Computed values

Crystal	Symmetry	System	Theory	Surface energy per unit area [J m⁻²]
CdHgTe2	P3m1	(11-20) surface, 6.9 Å film	PET-OMat-S (machine-learned potential)	0.13